{"formula": "perovskite SrZrO3 supercell of 8 formula units with 1 Sr replaced by Bi and another 1 by Li", "case": "unstressed, most stable arrangement identified, Pm space group, pseudo-cubic notation with a ≤ b ≤ c", "xc": "DFT-LDA", "remark": "not checked against measurements; includes local shifts around the defects", "mean polar displacement of Zr along a [Å]": 0.000, "mean polar displacement of Zr along b [Å]": 0.032, "mean polar displacement of Zr along c [Å]": 0.039}